Simulation summary

Task: estimate the PBEsol on HSE06 geometries result for the C_O-S_O associate in beta-gallium(III) oxide (charge +1, spin 1/2, on the O site with 3 Ga at a mean 1.91 Å and the O site with 3 Ga at a mean 1.91 Å, about C1 symmetry, nucleus: Ga with 5 O at 1.92 to 2.03 Å, 4.29 Å from the atom with the most spin) (remark: this charge is never the stable one; the isotropic part lacks core polarization).
Answer: ⁶⁹Ga isotropic hyperfine coupling 41.2 MHz and dipolar hyperfine coupling T(⁶⁹Ga) (A∥ = A_iso + 2T) 3.80 MHz

Task: estimate the PBE0-D3(BJ)//ωB97X-D3(BJ) result for gaseous ZnCl2 (name: zinc dichloride) (remark: not checked against measurements; this method's vertical and adiabatic electronic energies are in an impossible order, so at least one is poor).
Answer: IP_ad 11.44 eV

Task: estimate the r²SCAN result for an O atom (bonded to 1 In, 1 Ga and 2 Zn; 3.66 Å from the defect) at interstitial H (charge -1; as H on metal; nearest metals Zn at 1.7 Å, In at 1.9 Å, Zn at 2.2 Å, Zn at 3.3 Å and Zn at 3.3 Å) in amorphous In-Ga-Zn oxide (In:Ga:Zn = 5:1:6) (remark: such values missed their lab check; a learned potential made the glass; usually not the lowest form at this charge).
Answer: NQCC C_Q for ¹⁷O -3.45 MHz and electric field gradient asymmetry parameter 0.52

Task: estimate the BEEF-vdW on rev-vdW-DF2 geometries result for an ordered monolayer of the carboxylic acid C13H26O2 (R-COOH → RCOO* + ½ H2, R = dodecyl) on pristine (0001) facet of Ti (1-molecule cell, 4.49 molecules/nm²) (remark: this kind of calculation missed its lab check; r2SCAN+rVV10's magnetism here may be an artefact; such changes were mostly too negative; a carboxylate has bent over, and binds through its carbon too; without spin, though the layer may be magnetic).
Answer: work function shift ΔΦ on coating -1.30 eV